First-principles data

crystal  space group  system  functional  remark  result
ordered Ge₀.₂Si₀.₈  I-4m2, #119  at 1 GPa  HSE06  -  lowest optical phonon at the zone centre (negative if imaginary) 88.92 cm⁻¹
CoPtNi  Imm2, #44  -  HSE06  -  lowest optical phonon at the zone centre (negative if imaginary) 120.2 cm⁻¹
ordered RaSr₀.₅Ca₀.₅Br₄  C2/m, #12  +3% uniaxial strain along [010]  PBEsol  -  lowest optical phonon at the zone centre (negative if imaginary) -38.13 cm⁻¹; mean electronic relative permittivity 3.449; long-wavelength refractive index (mean over directions) 1.857
Sn₂Si₂CGe₃  Amm2, #38  -  r2SCAN  -  lowest optical phonon at the zone centre (negative if imaginary) 50.36 cm⁻¹
brownmillerite Sr2In2O5  Ima2  -1% uniaxial strain along [001]  PBEsol  -  lowest optical phonon at the zone centre (negative if imaginary) 65.76 cm⁻¹
BaScIn₂  P4/mmm, #123  -  HSE06  -  lowest optical phonon at the zone centre (negative if imaginary) 74.33 cm⁻¹
NbRuPtPd  Pmmm, #47  -  PBEsol  doubtful: differences from other cells or methods may come from unequal k-meshes, smearings or other settings  lowest optical phonon at the zone centre (negative if imaginary) 118.2 cm⁻¹
LiTiCu₄  F-43m, #216  -  HSE06  -  lowest optical phonon at the zone centre (negative if imaginary) 72.84 cm⁻¹
Zr₂V₃Ir  R-3m, #166  -  MACE-MPA-0 (machine-learned potential)  -  lowest optical phonon at the zone centre (negative if imaginary) 72.36 cm⁻¹
VSe  P-6m2  -  PBEsol  -  lowest optical phonon at the zone centre (negative if imaginary) 304.1 cm⁻¹; resistivity from phonons at 300 K (in the basal plane) 23.49 μΩ cm; resistivity from phonons at 300 K (along c) 12.93 μΩ cm; electron-phonon coupling constant λ 0.245; electrons' mean free path at 300 K 5.758 nm
In4GaP4As  Imm2  -  GFN1-xTB (tight binding)  -  lowest optical phonon at the zone centre (negative if imaginary) 30.93 cm⁻¹
ordered Al₀.₂₅Ga₀.₇₅Se  C2, #5  -  HSE06  -  lowest optical phonon at the zone centre (negative if imaginary) -100.1 cm⁻¹
ordered Rb₀.₅Na₀.₅GeH₃  Pm, #6  on the lattice of KNaGe2H6  r2SCAN  -  lowest optical phonon at the zone centre (negative if imaginary) 61.76 cm⁻¹; mean electronic relative permittivity 3.771; long-wavelength refractive index (mean over directions) 1.942
RbKZnSn  P2₁/m, #11  -  LDA  -  lowest optical phonon at the zone centre (negative if imaginary) 47.44 cm⁻¹
Ta₂WCu  Fm-3m, #225  -  HSE06  -  lowest optical phonon at the zone centre (negative if imaginary) 132.0 cm⁻¹
Mg3ZnSe4  R-3m  -  PET-OMAD-S (machine-learned potential)  -  lowest optical phonon at the zone centre (negative if imaginary) 50.40 cm⁻¹
NbPd₂Al₃  P4/mmm, #123  -  PBEsol  -  lowest optical phonon at the zone centre (negative if imaginary) 88.10 cm⁻¹; resistivity from phonons at 300 K (in the basal plane) 19.55 μΩ cm; resistivity from phonons at 300 K (along c) 17.24 μΩ cm; electron-phonon coupling constant λ 0.449; electrons' mean free path at 300 K 9.888 nm
Ca₃BPO₃  P6₃/mmc, #194  -  PBEsol  -  lowest optical phonon at the zone centre (negative if imaginary) 80.93 cm⁻¹; mean electronic relative permittivity 5.072; long-wavelength refractive index (mean over directions) 2.252; birefringence (extraordinary less ordinary index) -0.132
ordered Hf₀.₅Zr₂.₅Rh₂Cu  I4mm, #107  +3% biaxial strain in the (110) plane  r2SCAN  -  lowest optical phonon at the zone centre (negative if imaginary) 25.75 cm⁻¹
CsSnF₃  R3c, #161  -  PBEsol  -  lowest optical phonon at the zone centre (negative if imaginary) 53.93 cm⁻¹; mean electronic relative permittivity 2.836; long-wavelength refractive index (mean over directions) 1.684; birefringence (extraordinary less ordinary index) 0.004
MgRh₂NiC  P4/mmm, #123  -0.8% biaxial strain in the (110) plane  PBEsol  -  lowest optical phonon at the zone centre (negative if imaginary) 106.6 cm⁻¹
Rb₂TaSCl₅  I4mm, #107  -  PET-MAD-S 1.6+D3(BJ) (machine-learned potential)  -  lowest optical phonon at the zone centre (negative if imaginary) 20.91 cm⁻¹
LiCdPTe4  I-4  -1.6% uniaxial strain along [110]  PBEsol  -  lowest optical phonon at the zone centre (negative if imaginary) 23.18 cm⁻¹
Sr₂MgZnN  P4/mmm, #123  -  HSE06  -  lowest optical phonon at the zone centre (negative if imaginary) 55.07 cm⁻¹